First-principles data

1. cubic Mg8Pd9Sn8 [F-43m, no. 216], (111) facet, differently terminated: DFT (r2SCAN) surface energy per unit area 1.0 J/m^2